We ran HSE06 hybrid DFT on a neutral Nb vacancy (site 4 of 4) in Ta2Nb6AsP7 (Amm2) (32 atoms per supercell, pure elements as reference) (remark: doubtful: it includes the strain energy of another functional's geometry) and found that its formation energy is 4.75 eV. When Co3Ni3Cu (P63/m) is calculated with DFT (PBEsol) (remark: without LO-TO splitting), the highest zone-center phonon is 302 cm⁻¹. When NaAlI4 (sodium tetraiodoaluminate) (I-4) is calculated with DFT-LDA, the hole mass (harmonic mean over directions) is 2.193 m_e. We ran MS0 on a Zr-on-Ti substitution (site 2 of 2) in Ti8GaC4 (I4/m) (4.17% Zr-doped) and found that its density of states within about 0.4 eV of the Fermi level is 0.554 states/eV per atom. When MgYPd2 (P4/mmm) is calculated with OFR2, the density of states within about 0.4 eV of the Fermi level is 0.415 states/eV per atom. When FeB4 (iron tetraboride) (Pnnm) is calculated with r2SCAN meta-GGA, the formation energy is -0.09 eV per atom. When a (101) slab of Hf3RuCu2 (P4/mmm) (9.1 Å thick) is calculated with r2SCAN meta-GGA, the mean distance to the nearest neighbour is 2.683 Å, the distance between the film's outermost nuclei is 8.001 Å and the shortest distance between two atoms is 2.568 Å. When a (11-20) slab of NiAgCu2Al6 (P3m1) (4.1 Å thick) is calculated with PET-OMat-S (machine-learned potential), the surface energy is 1.07 J/m². We ran SOGGA on a neutral Ni vacancy (next to 4 Fe, 4 Ni and 4 Pt) in Fe2Pt2PdNi3 (P4mm) (32 atoms per supercell, pure elements as reference) (remark: doubtful: it includes the strain energy of another functional's geometry) and found that its formation energy is 1.98 eV. When AuI (Fddd) is calculated with r²SCAN+rVV10, the lattice constant a is 8.915 Å, the lattice constant b is 9.548 Å and the lattice constant c is 12.85 Å. We ran HSE06 hybrid DFT on a (010) slab of InAl4PAs4 (Cm) (4.0 Å thick) and found that its electron affinity is 3.46 eV. When a neutral Co vacancy (12-fold site) in MnCo2Ga4 (P4/mmm) (28-atom supercell) is calculated with PBEsol+DMFT, the largest lasting moment of a d shell in the paramagnet is 1.831 μB and the largest instantaneous moment of a d shell is 2.545 μB.